scandium aluminum nitride Sc$_{3}$Al$_{2}$N$_{5}$ [R$\bar{3}$m, No. 166], neutral Vac$_{\mathrm{Al}}$, 40-atom supercell, referenced to the pure elements by PET-OMat-S (machine-learned potential) => formation enthalpy 7.88 eV
MoVSTe$_{3}$ [P3m1, No. 156], neutral Va$_{\mathrm{Mo}}$, 24-atom supercell, referenced to the pure elements by PBE+D3(BJ) => formation enthalpy 2.95 eV
RuIr3O8 [Cmmm], neutral Ir vacancy (site 2 of 2), 24-atom cell, from the pure elements by PBEsol (remark: doubtful: it includes the strain energy of another functional's geometry) => formation enthalpy 2.86 eV
HfSiC$_{2}$ [R3m, No. 160], neutral Si$_{\mathrm{Hf}}$, 28-atom supercell, referenced to the pure elements by PET-OMat-S (machine-learned potential) => formation enthalpy 0.06 eV
Sn$_{4}$Si$_{3}$GeO$_{16}$ [Imm2, No. 44], neutral Vac$_{\mathrm{O}}$ (site 6 of 8), 24-atom supercell, referenced to the pure elements by PBE (remark: doubtful) => formation enthalpy 3.78 eV
Ge$_{3}$Si$_{3}$N$_{8}$ [R$\bar{3}$m, No. 166], neutral Ge$_{\mathrm{Si}}$ (4-fold site), 28-atom supercell, referenced to the pure elements by PBE => formation enthalpy 1.96 eV
rhombohedral BaTiO3 [R3m], neutral Ba vacancy, under -1.6% of biaxial strain in the (0001) plane, 35-atom cell, from the pure elements by PBE => formation enthalpy 8.34 eV
magnesium mercury zinc telluride MgHgZnTe$_{3}$ [P3m1, No. 156], neutral Te$_{\mathrm{Zn}}$, 24-atom supercell, referenced to the pure elements by WC (remark: doubtful: it includes the strain energy of another functional's geometry) => formation enthalpy 2.20 eV
Bi$_{2}$Sb$_{4}$Te$_{9}$ [P1, No. 1], neutral Vac$_{\mathrm{Te}}$ (site 1 of 9), 30-atom supercell, referenced to the pure elements by LDA (remark: doubtful: it includes the strain energy of another functional's geometry) => formation enthalpy 1.51 eV
gallium aluminum arsenide Ga$_{2}$AlAs$_{3}$ [P3m1, No. 156], neutral Vac$_{\mathrm{Ga}}$ (site 1 of 2), 24-atom supercell, referenced to the pure elements by PBE (remark: doubtful) => formation enthalpy 3.16 eV
molybdenum niobium sulfide MoNbS$_{4}$ [P$\bar{6}$m2, No. 187], neutral Vac$_{\mathrm{Mo}}$, in-plane strain: -1.2% biaxial, plane: (0001), cell size: 24 atoms, μ$_{i}$ = μ$_{i}$(pure element) by PBE+D3(BJ) => formation enthalpy 6.90 eV
Ag6InSn [P4/mmm], neutral Ag vacancy (next to 8 Ag, 2 In and 2 Sn), 32-atom cell, from the pure elements by r²SCAN (remark: doubtful: it includes the strain energy of another functional's geometry) => formation enthalpy 0.39 eV
Ag2GaAlSe4 [I-4], neutral Al vacancy, 32-atom cell, from the pure elements by PBE+D3(BJ) (remark: doubtful: it includes the strain energy of another functional's geometry) => formation enthalpy 3.55 eV
romarchite (tin(II) oxide), neutral Vac$_{\mathrm{O}}$, (001) biaxial strain ε = -0.75%, 32-atom cell, O-rich limit by r²SCAN (remark: doubtful: it includes the strain energy of another functional's geometry) => formation enthalpy 4.23 eV
zirconium titanium oxide ZrTi$_{3}$O$_{8}$ [Cmmm, No. 65], neutral Zr$_{\mathrm{Ti}}$ (site 1 of 2), 24-atom supercell, referenced to the pure elements by PBEsol => formation enthalpy -0.80 eV
4H-Ge [P63/mmc], neutral Ge vacancy (site 2 of 2), 32-atom cell, from the pure elements by r²SCAN (remark: doubtful) => formation enthalpy 2.55 eV
SnPtS$_{3}$Se [Ima2, No. 46], neutral Sn$_{\mathrm{i}}$, 24-atom supercell, referenced to the pure elements by PET-OMat-S (machine-learned potential) => formation enthalpy 0.35 eV
Si4Ge3C [P-43m], neutral Si-on-C antisite, 32-atom cell, from the pure elements by PBEsol (remark: doubtful: it includes the strain energy of another functional's geometry) => formation enthalpy -1.90 eV
indium gallium aluminum nitride InGa$_{2}$Al$_{3}$N$_{6}$ [Cm, No. 8], neutral In$_{\mathrm{Ga}}$ (site 2 of 2), 36-atom supercell, referenced to the pure elements by LAK (remark: doubtful: it includes the strain energy of another functional's geometry) => formation enthalpy 1.23 eV
YNbO$_{4}$ (yttrium orthoniobate) [P2/c, No. 13], neutral Y$_{\mathrm{Nb}}$, 24-atom supercell, referenced to the pure elements by r²SCAN+D3(BJ) (remark: doubtful: it includes the strain energy of another functional's geometry) => formation enthalpy 4.24 eV
ZnSnAs$_{2}$ (zinc tin diarsenide) [R3m, No. 160], neutral Vac$_{\mathrm{Zn}}$, 28-atom supercell, referenced to the pure elements by r²SCAN => formation enthalpy 2.47 eV
Zn$_{4}$S$_{2}$SeTe [Pm, No. 6], neutral Vac$_{\mathrm{Zn}}$ (site 2 of 4), 32-atom supercell, referenced to the pure elements by LDA (remark: doubtful: it includes the strain energy of another functional's geometry) => formation enthalpy 3.18 eV
SnGeO4 [P2/c], neutral H interstitial, 24-atom cell, from the pure elements by r²SCAN+D3(BJ)-ATM (remark: doubtful: it includes the strain energy of another functional's geometry) => formation enthalpy 1.84 eV
Al$_{2}$PAs [R$\bar{3}$m, No. 166], neutral Vac$_{\mathrm{Al}}$, 52-atom supercell, referenced to the pure elements by PBE+D3(BJ) (remark: doubtful: it includes the strain energy of another functional's geometry) => formation enthalpy 1.87 eV
CrGaO3 [R32], neutral Ga-on-Cr antisite, 40-atom cell, from the pure elements by PBE (remark: doubtful: it includes the strain energy of another functional's geometry) => formation enthalpy 0.58 eV
O3-NaCoO2 [R-3m], neutral O vacancy, 28-atom cell, from the pure elements by r²SCAN (remark: doubtful: it includes the strain energy of another functional's geometry) => formation enthalpy 4.39 eV
La$_{2}$O$_{2}$Se (lanthanum oxyselenide) [P$\bar{3}$m1, No. 164], neutral Vac$_{\mathrm{La}}$, 30-atom supercell, referenced to the pure elements by r²SCAN (remark: doubtful: it includes the strain energy of another functional's geometry) => formation enthalpy 12.19 eV
Ni2Zn3Si [Fd-3m], neutral N interstitial, 24-atom cell, from the pure elements by PBEsol (remark: doubtful: it includes the strain energy of another functional's geometry) => formation enthalpy 1.60 eV
Na2AuAs [Cmcm], neutral Na vacancy, 32-atom cell, from the pure elements by MACE-MPA-0 (machine-learned potential) => formation enthalpy 1.09 eV
PbBr$_{2}$ (plumbous bromide) [P3m1, No. 156], neutral Pb$_{\mathrm{i}}$, 36-atom host supercell, Br-rich regime by PET-OMat-S (machine-learned potential) (remark: doubtful: it includes the strain energy of another functional's geometry) => formation enthalpy 4.91 eV
copper manganese antimonide CuMnSb [I$\bar{4}$m2, No. 119], neutral O$_{\mathrm{i}}$, 24-atom supercell, referenced to the pure elements by r²SCAN (remark: doubtful: it includes the strain energy of another functional's geometry) => formation enthalpy 0.29 eV
Ge$_{9}$Si [R3m, No. 160], neutral Vac$_{\mathrm{Ge}}$ (site 1 of 9), 30-atom host supercell, Si-rich regime by PET-MAD-S 1.6 (machine-learned potential) => formation enthalpy 2.74 eV